Calculated properties

Within PET-MAD-S 1.6 (machine-learned potential), the (0 1 0) facet of PtGeTe in Pca2₁ (6.3 Å thick film) is found to have a surface energy of 0.55 J/m2.
Within rev-vdW-DF2, Ge4Te3Se in Pm-3m is found to have a volume of 25.8 Å³/atom.
VFe2Pb3 in Cmmm was studied in PBEsol, where its calculated band gap equals 0.00 eV.
Ag₆AsPO₆ in R3 was studied in WC, where its calculated band gap equals 1.58 eV.
Within HISS+SOC, a 2D form of HfSn₂S₂Se₄ in C2/m (2 monolayers) is found to have an ionization potential of 6.67 eV.
Within HSE06+D3, a sheet of SbSeCl in C2/m (4 layers) is found to have a calculated smallest direct gap of 1.759 eV.
The (101) surface of AcZnAsO in P4/nmm (7.6 Å film) was studied in r2SCAN, where its ionization potential equals 4.34 eV.
Within HSE06, a neutral Ti vacancy (14-fold site) in Ti6V7 in R-3m (52-atom cell) is found to have a density of states within about 0.4 eV of the Fermi level of 1.275 states/eV per atom.
Within PBEsol, the (100) surface of UPtGe in Imm2 (8.7 Å film) is found to have a mean distance to the nearest neighbour of 2.643 Å, a distance between the film's outermost nuclei of 7.038 Å and a shortest distance between two atoms of 2.485 Å.
Within r2SCAN, Se substituting for N (next to 1 Al, 3 Sc and 2 Y) in YSc4AlN6 in Cm (1 in 12) is found to have a substitution energy of 3.17 eV.
A neutral O vacancy (3-fold site) in BaMnS2O8 in P321 (36-atom cell) was studied in r2SCAN, where its mean outward shift of the defect site's first shell of neighbours equals -0.218 Å and its largest shift of a host atom equals 0.785 Å.
Within HSE06, a Zn dopant on an Al site in HfRuCoAl in F4̄3m (1/8 substitution) is found to have a substitution energy of 1.84 eV.
A Ni dopant on a Pt site (next to 8 Co, 2 Nb and 2 Ti) in Ti₂NbCo₆Pt₃ in Pm (1/6 substitution) was studied in HSE06, where its density of states within about 0.4 eV of the Fermi level equals 0.285 states/eV per atom, its spin polarisation near the Fermi level equals -28.49 %, its net spin moment of the cell equals 9.367 μB and its largest spin moment on one atom equals 1.903 μB.
Within HSE06, a Cs dopant on a Ba site (8-fold site) in Ba₃Zn₂Sn₂ in C2/m (1/12 substitution) is found to have a density of states within about 0.4 eV of the Fermi level of 0.419 states/eV per atom.
Within PBEsol, the (110) surface of LiBa2RuO6 in Fm-3m (8.5 Å film) is found to have a density of states within about 0.2 eV of the Fermi level of 0.478 states/eV per atom, a spin polarisation near the Fermi level of 1.32 % and a largest spin moment on one atom of 0.668 μB.
A (11-20) film of Mg2PbS3 (about 8 Å thick (on the ordered crystal's own axes), with Sn for the outermost Pb) was studied in HSE03, where its electron affinity equals 3.29 eV.
ScFeSi in P4/nmm was studied in HSEsol, where its density of states within about 0.4 eV of the Fermi level equals 0.476 states/eV per atom.
Within PBEsol, the (0 1 0) facet of CoMnS₃ in P2₁/m (9.8 Å thick film) (remark: doubtful) is found to have a mean distance to the nearest neighbour of 2.156 Å, a distance between the film's outermost nuclei of 8.985 Å and a shortest distance between two atoms of 2.078 Å.
The (112̄0) facet of ordered Cs₀.₅K₀.₅CdP in P3̄m1 (6.6 Å thick film) was studied in r2SCAN, where its surface energy equals 0.51 J/m2.
Within PBEsol, the neutral Mg vacancy (next to 2 Cu and 10 Mg) in Mg₁₄CuAl in P6̄m2 (48-atom supercell) is found to have a density of states within about 0.4 eV of the Fermi level of 0.365 states/eV per atom.
The (112̄0) facet of Fe₇Co in P6̄m2 (3.6 Å thick film) was studied in PBEsol, where its calculated band gap equals 0.00 eV.
Within HSE06, the (1 1 0) facet of Sr₂HgGe in Fm3̄m (5.5 Å thick film) is found to have a calculated smallest direct gap of 0.548 eV.
A Se dopant on a Br site in Cs₂LiIrBr₆ in P3̄m1 (1/18 substitution) was studied in DD-RSH-CAM, where its calculated widest gap near the Fermi level equals 3.027 eV, its calculated gap between filled and empty levels equals 3.027 eV, its net spin moment of the cell equals 1 μB and its largest spin moment on one atom equals 0.505 μB.
The (1 1 0) facet of NbRu₂Fe in P4/mmm (4.4 Å thick film) was studied in mBEEF, where its work function equals 4.57 eV.
Within r2SCAN, MgNb2C in Cm is found to have a bulk modulus of 131 GPa.
Within HSE06, a neutral Sr-on-Mg antisite (site 1 of 3) in SrMg6Al2 in P4/mmm (72-atom cell) is found to have a density of states within about 0.4 eV of the Fermi level of 0.371 states/eV per atom.
Within PBEsol+DMFT, a neutral Fe-on-Ni antisite in Fe5Co2Ni in I4/mmm (32-atom cell) is found to have a largest lasting moment of a d shell in the paramagnet of 2.213 μB and a largest instantaneous moment of a d shell of 2.557 μB.
Within PBEsol, the (112̄0) facet of LaZrNi₂Ge₂ in P3̄m1 (6.3 Å thick film) is found to have a calculated band gap of 0.00 eV.
Within MS1, a neutral H interstitial in Ge3C2 in Imm2 (30-atom cell, Ge-rich) (remark: doubtful: it includes the strain energy of another functional's geometry) is found to have a formation energy of 1.36 eV.
Within MGGAC, ordered YTa₀.₅Nb₀.₅O₄ in Cm is found to have a calculated widest gap near the Fermi level of 4.178 eV and a calculated gap between filled and empty levels of 4.178 eV.
Within BEEF-vdW, the (0 0 1) facet of Mg₂Ni₄C in I4₁/amd (11.2 Å thick film) is found to have a work function of 4.15 eV.
Within r2SCAN, ordered Ti₀.₇₅Zr₀.₂₅O₂ in I4̄2m (remark: doubtful) is found to have a formation energy of -3.34 eV/atom.